First-principles data

Task: estimate the r2SCAN+rVV10 result for UI2Br2 (C2/c).
Answer: occupied Br 4p band center relative to the valence band maximum -3.23 eV